Computed values

crystal & symmetry & system & method & result \\
\hline
Ga2AlPSb2 & P3m1 & -0.75% uniaxial strain along [1-100] & r2SCAN+SOC & density of states N(E) averaged over approximately E$_F$ ± 0.2 eV 0.023 states/eV per atom \\
Pt$_5$Au & P4/mmm, #123 & +2.4% isotropic strain within the (001) plane & DFT (PBEsol) & density of states N(E) averaged over approximately E$_F$ ± 0.2 eV 1.439 states/eV per atom; average of the two in-plane principal stresses (tension taken as positive) 3.256 GPa \\
V$_4$SnC$_2$Se & P-6m2, #187 & - & PBEsol+SOC & density of states N(E) averaged over approximately E$_F$ ± 0.2 eV 0.725 states/eV per atom \\
HfZr3C2N2 & Pmmm & on the lattice of HfTi3C2N2 & HSE12 & density of states N(E) averaged over approximately E$_F$ ± 0.2 eV 0.148 states/eV per atom \\
TiIrAl$_3$ & P3m1, #156 & - & WC & density of states N(E) averaged over approximately E$_F$ ± 0.2 eV 0.575 states/eV per atom \\
LaAuAl & P-62m, #189 & - & r2SCAN+rVV10+SOC & density of states N(E) averaged over approximately E$_F$ ± 0.2 eV 0.419 states/eV per atom \\
La$_2$PtCuC & P4/mmm, #123 & fixed La$_2$CoCuC cell & DFT (PBEsol) & density of states N(E) averaged over approximately E$_F$ ± 0.2 eV 0.713 states/eV per atom; free-carrier plasma energy averaged over all directions 4.662 eV; ab-plane unscreened plasma frequency 4.023 eV; ħω_p,c 5.730 eV; ⟨ρλ⟩ (orientational average) 11.16 10⁻¹⁶ Ω m²; (ρλ)_ab 14.29 10⁻¹⁶ Ω m² \\
NbIrIn & P-62m, #189 & - & HSE06 hybrid DFT & density of states N(E) averaged over approximately E$_F$ ± 0.2 eV 0.309 states/eV per atom \\
Au$_3$AsSe$_4$ & P-43m, #215 & - & LDA+SOC & density of states N(E) averaged over approximately E$_F$ ± 0.2 eV 0.542 states/eV per atom \\
Rh$_3$AgGa$_2$ & P2/m, #10 & - & HSE06 hybrid DFT & density of states N(E) averaged over approximately E$_F$ ± 0.2 eV 0.362 states/eV per atom \\
TaV$_2$N$_3$ & R32, #155 & - & HSE06 hybrid DFT & density of states N(E) averaged over approximately E$_F$ ± 0.2 eV 0.043 states/eV per atom \\
Ag$_2$ZnPbTe$_4$ & I-42m, #121 & at 4 gigapascals & DFT (PBEsol) & density of states N(E) averaged over approximately E$_F$ ± 0.2 eV 0.294 states/eV per atom \\
Sn$_4$Si$_3$C & P3m1, #156 & +2.25% isotropic strain within the (0001) plane & r2SCAN meta-GGA & density of states N(E) averaged over approximately E$_F$ ± 0.2 eV 0.087 states/eV per atom; strain energy per atom 11.72 meV/atom; average of the two in-plane principal stresses (tension taken as positive) 3.287 GPa \\
MgAlB$_4$ & P6/mmm, #191 & - & r2SCAN meta-GGA & density of states N(E) averaged over approximately E$_F$ ± 0.2 eV 0.103 states/eV per atom \\
Sc$_3$SbTe$_2$ & Immm, #71 & - & r2SCAN meta-GGA & density of states N(E) averaged over approximately E$_F$ ± 0.2 eV 0.618 states/eV per atom \\
Lu$_3$FeSb & P4/mmm, #123 & fixed La$_3$FeSb cell & optB88-vdW & density of states N(E) averaged over approximately E$_F$ ± 0.2 eV 1.106 states/eV per atom \\